Computed values

According to rVV10, ZrSnTe4 (space group P3m1) has a volume of 33 Å³ per atom.
At the r2SCAN+rVV10 level, LaFeGe3 (space group I4mm) shows a calculated band gap of 0.0 eV.
According to DFT-PBEsol, LaRuRhAs2 (space group I-4m2) has a resistivity times mean free path, ρλ (in the basal plane) of 18.91 10⁻¹⁶ Ω m², a resistivity times mean free path, ρλ (along c) of 16.08 10⁻¹⁶ Ω m², a Poisson's ratio (Hill average) of 0.310, a longitudinal speed of sound in a polycrystal of 4.503 km/s, a transverse speed of sound in a polycrystal of 2.364 km/s and an elastic Debye temperature of 297.3 K.
At the DFT-r2SCAN level, BeO (space group P42/mnm) shows a lowest optical phonon at the zone centre (negative if imaginary) of 188.8 cm⁻¹, a mean lattice thermal conductivity at 300 K of 207.0 W/(m K), a lattice thermal conductivity across the c axis at 300 K of 161.5 W/(m K), a lattice thermal conductivity along the c axis at 300 K of 297.8 W/(m K) and a mean lattice thermal conductivity at 300 K with a single isotope of each element of 209.0 W/(m K). Measurements on BeO (P63mc) find a thermal conductivity of 2.5 W/(cm K) (approximate). Measurements on BeO (beryllia, P63mc) find a thermal conductivity of 260 W/(m K) (298 K). Measurements on BeO (bromellite, P63mc) find a thermal conductivity of 370 W/(m K) (in the basal plane).
According to TASK, Ni2SiO4 spinel (+3% isotropic strain within the (111) plane) has a calculated band gap of 1.9 eV.
At the r2SCAN+D3(BJ)-ATM level, Ag2SiS3 (space group Cc) (remark: doubtful: it includes the strain energy of another functional's geometry) shows a formation energy of -0.5 eV per atom.
At the DFT-HSE06 level, Hf4CuGaC2 (space group P-6m2) (remark: doubtful: it includes the strain energy of another functional's geometry) shows a formation energy of -0.7 eV per atom.
According to DFT-HSE06, Zn4Hf4Bi3Sb (space group I4mm) has a formation energy of -0.3 eV per atom.
According to DFT-r2SCAN, ZnCN2 (space group I-42d) (pressure: 6 GPa) (remark: without LO-TO splitting) has a highest zone-center phonon of 2156 cm⁻¹.
At the DFT-r2SCAN level, LiInTe2 (space group P-3m1) (ε_[11-20] = -1.5%, uniaxial) shows a volume of 27 Å³ per atom.
According to PET-MAD-S 1.6 (machine-learned potential), LiSr2CuAs2 (space group P-6m2) has a bulk modulus of 50 GPa.
At the DFT-HSE06 level, Cs2HgI (space group Cmcm) shows a calculated band gap of 0.0 eV.
According to HSE06+D3(BJ), β-C2H2O4 (pressure: 4 GPa) has a calculated smallest direct gap of 5.158 eV.
According to PET-MAD-S 1.6 (machine-learned potential), CdZnSeTe (space group P3m1) (-1.5% isotropic strain within the (0001) plane) has a lowest optical phonon at the zone centre (negative if imaginary) of 26.73 cm⁻¹.
At the DFT-HSE06 level, Cu2ZnSnS3Se (space group P1) shows a volume of 21 Å³ per atom.
At the DFT-HSE06 level, HgAu5Cu2 (space group I4/mmm) shows a formation energy of 0.0 eV per atom.
According to DFT-PBEsol, Hf6C (space group P-31m) has a density of states within about 0.4 eV of the Fermi level of 0.821 states/eV per atom, a shear modulus (Hill average) of 71.06 GPa, a Young's modulus (Hill average) of 179.3 GPa, an elastic constant C11 of 221.2 GPa, an elastic constant C12 of 68.14 GPa and an elastic constant C13 of 82.12 GPa.
At the HSE06+D3 level, Te2As2S (space group R-3m) shows a lattice constant a of 3.870 Å, a lattice constant c of 28.90 Å, a density of 5.809 g/cm³ and a mean distance to the nearest neighbour of 2.733 Å.
According to PET-OMat-S (machine-learned potential), CdBiS2I (space group C2/m) has a volume of 28 Å³ per atom.
At the TM level, Pt2CuGa2 (space group P-3m1) (remark: doubtful: the cell isn't fully relaxed) shows a density of states within about 0.2 eV of the Fermi level of 0.390 states/eV per atom.
At the AM05 level, Zr2PtSi2 (space group Immm) shows a density of states within about 0.2 eV of the Fermi level of 0.547 states/eV per atom.
At the DFT-PBEsol level, FeSi (space group Pm-3m) shows a mean Fermi velocity of 1.659 10⁵ m/s.
According to DFT-PBEsol, Li3MoO3F3 (space group R3) (remark: without LO-TO splitting) has a highest zone-center phonon of 918 cm⁻¹.
At the rVV10 level, ZrPb2S5Se (space group P3m1) shows a shear modulus (Hill average) of 11.87 GPa, a Young's modulus (Hill average) of 32.02 GPa, an elastic constant C11 of 89.66 GPa, an elastic constant C12 of 26.76 GPa, an elastic constant C13 of 24.09 GPa and an elastic constant C33 of 31.85 GPa.